DFT results

LDA run on SnSi3Ge4 (space group Pmm2) finished: calculated largest gap near E_F = 0.226 eV, calculated E_gap (HOMO-LUMO) = 0.226 eV
LDA run on tetragonal AsO8PSc2 (space group I-4m2), neutral Vac_Sc center (site 1 of 2), calculated in a cell of 36 atoms finished: calculated largest gap near E_F = 3.740 eV, calculated E_gap (HOMO-LUMO) = 0.000 eV
r²SCAN run on baddeleyite-type HfO2, N_O center (4-fold site), 1 out of 16 finished: calculated largest gap near E_F = 3.099 eV, calculated E_gap (HOMO-LUMO) = 1.151 eV; vs lab value: undoped HfO2 (monoclinic, P21/c): band gap = 5.8 eV
GGA-PBEsol run on WMoTeSe3 (space group Cm), neutral O interstitial, 24-atom cell finished: calculated largest gap near E_F = 0.324 eV, calculated E_gap (HOMO-LUMO) = 0.324 eV
AM05 run on GeBi2Sb2Te7 (space group P3m1), Hf substituting for Sb (site 1 of 2), 1 in 6 finished: calculated largest gap near E_F = 0.418 eV, calculated E_gap (HOMO-LUMO) = 0.000 eV
PBE0@PBE run on LiAgGa2Te4 (space group I-4), K substituting for Ag, 1 in 4 finished: calculated largest gap near E_F = 2.447 eV, calculated E_gap (HOMO-LUMO) = 2.447 eV
HSE run on K2PtCl4 (space group P4/mmm), Se substituting for Cl, 1 in 16 (remark: doubtful) finished: calculated largest gap near E_F = 1.478 eV
LDA run on orthorhombic Ge2N4Sn (space group Imma), neutral Vac_N center (next to 3 Ge and 1 Sn), calculated in a cell of 28 atoms finished: calculated largest gap near E_F = 0.367 eV, calculated E_gap (HOMO-LUMO) = 0.000 eV
revPBE run on HfZrSi2O8 (space group I-4m2), neutral Si vacancy (site 1 of 2), 36-atom cell finished: calculated largest gap near E_F = 3.616 eV, calculated E_gap (HOMO-LUMO) = 0.000 eV
HSEsol run on trigonal O2SeY2 (space group P-3m1), neutral Vac_O center, calculated in a cell of 30 atoms finished: calculated largest gap near E_F = 1.482 eV, calculated E_gap (HOMO-LUMO) = 1.364 eV
PBE+D3(BJ) run on orthorhombic AlCl2CrO2 (space group Pmm2) finished: calculated largest gap near E_F = 1.158 eV, calculated E_gap (HOMO-LUMO) = 1.158 eV
HSE run on GaS, Te substituting for S in a sheet, 1 in 18 finished: calculated largest gap near E_F = 3.187 eV, calculated E_gap (HOMO-LUMO) = 3.187 eV
GGA-PBE run on rhombohedral Al2AsP (space group R3m) finished: calculated largest gap near E_F = 1.369 eV, calculated E_gap (HOMO-LUMO) = 1.369 eV
HSE06@PBE run on trigonal Cd2S3Zn (space group P3m1), Hg_Cd center (site 1 of 2), 1 out of 8 finished: calculated largest gap near E_F = 1.928 eV, calculated E_gap (HOMO-LUMO) = 1.928 eV
PBEsol0 run on Sc3Ga2AlN6 (space group Cm), neutral Sc vacancy (site 1 of 3), 36-atom cell (remark: doubtful) finished: calculated largest gap near E_F = 1.399 eV
HSE06@PBE run on orthorhombic Cd2S3SeZn2 (space group Pmm2), neutral Vac_S center (next to 2 Cd and 2 Zn), calculated in a cell of 32 atoms finished: calculated largest gap near E_F = 2.420 eV, calculated E_gap (HOMO-LUMO) = 2.420 eV
HSE run on trigonal CdTe2Zn (space group P3m1) finished: calculated largest gap near E_F = 1.706 eV, calculated E_gap (HOMO-LUMO) = 1.706 eV
LDA run on S3SeSn2, neutral S_Sn center (next to 4 S and 2 Se) in a sheet, calculated in a cell of 36 atoms finished: calculated largest gap near E_F = 1.051 eV, calculated E_gap (HOMO-LUMO) = 1.051 eV
HSE run on orthorhombic Mo2SSe3 (space group Imm2), neutral Vac_Mo center (next to 2 S and 4 Se), calculated in a cell of 24 atoms finished: calculated largest gap near E_F = 0.527 eV, calculated E_gap (HOMO-LUMO) = 0.209 eV
GGA-PBEsol run on rhombohedral C5Si4Sn (space group R3m) finished: calculated largest gap near E_F = 0.974 eV, calculated E_gap (HOMO-LUMO) = 0.974 eV
HSEsol run on trigonal AlGaInP3 (space group P3m1) finished: calculated largest gap near E_F = 1.933 eV, calculated E_gap (HOMO-LUMO) = 1.933 eV
HSE run on SnSiO4 (space group Cmmm), neutral Si-on-Sn antisite, 24-atom cell finished: calculated largest gap near E_F = 3.987 eV, calculated E_gap (HOMO-LUMO) = 3.987 eV
HSE run on rhombohedral BiSbTe3 (space group R3m) finished: calculated largest gap near E_F = 0.551 eV, calculated E_gap (HOMO-LUMO) = 0.551 eV
RPBE run on GeSi2N4 (space group Pm), neutral N vacancy (site 5 of 8), 28-atom cell finished: calculated largest gap near E_F = 1.115 eV, calculated E_gap (HOMO-LUMO) = 0.000 eV